With DFT (PBEsol), we obtain for trigonal Zn₂SSe in #156 (under biaxial strain of +2% in the (0001) plane, other dimensions fixed) a nearest-neighbor distance averaged over all atoms of 2.383 angstrom, a minimum first-shell distance around S of 2.333 angstrom and a longest center-to-vertex distance in the S coordination polyhedron of 2.392 angstrom. Calculations on rock-salt InN in Fm-3m (on the lattice of ZrN) with DFT (PBE) yield a nearest-neighbor distance averaged over all atoms of 2.297 angstrom and a mean distance between the indium site and the 6 closest atoms of 2.297 angstrom. Calculations on tetragonal PbSnCdSe₃ in #107 (lattice parameters set to PbSnCdS₃ values) with DFT (PBEsol) yield a nearest-neighbor distance averaged over all atoms of 2.743 angstrom and a mean distance between the selenium site and the 6 closest atoms of 2.860 angstrom. With DFT (PBEsol), we obtain for an atomically thin sheet of platinum diselenide (+1% in-plane uniaxial strain perpendicular to the shortest lattice vector) a nearest-neighbor distance averaged over all atoms of 2.500 angstrom, an out-of-plane distance between the outermost atoms of 2.578 angstrom, a minimum first-shell distance around Pt of 2.500 angstrom, a longest center-to-vertex distance in the Pt coordination polyhedron of 2.506 angstrom and an in-plane transverse strain of -0.273 %. With DFT (PBEsol), we obtain for an atomically thin sheet of SnSeTe a nearest-neighbor distance averaged over all atoms of 2.849 angstrom, an out-of-plane distance between the outermost atoms of 4.023 angstrom, an a-axis lattice constant of 3.657 angstrom and a mean distance between the tin site and the 6 closest atoms of 2.926 angstrom. Calculations on trigonal GeSi₂ in #156 (lattice parameters set to SnSi₂ values) with DFT (r2SCAN) yield a nearest-neighbor distance averaged over all atoms of 2.508 angstrom and a mean distance between the germanium site and the 4 closest atoms of 2.532 angstrom. Calculations on an atomically thin sheet of HfSnSSe₃ (+1.5% equibiaxial in-plane strain) with DFT (PBEsol) yield a nearest-neighbor distance averaged over all atoms of 2.615 angstrom, an out-of-plane distance between the outermost atoms of 3.119 angstrom, a minimum first-shell distance around Sn of 2.677 angstrom and a longest center-to-vertex distance in the Sn coordination polyhedron of 2.836 angstrom. With DFT (r2SCAN), we obtain for hexagonal Y₅Pb₃ in #193 (under biaxial strain of +3% in the (10-10) plane, other dimensions fixed) a nearest-neighbor distance averaged over all atoms of 3.173 angstrom, a minimum first-shell distance around Y of 3.116 angstrom and a longest center-to-vertex distance in the Y coordination polyhedron of 4.076 angstrom.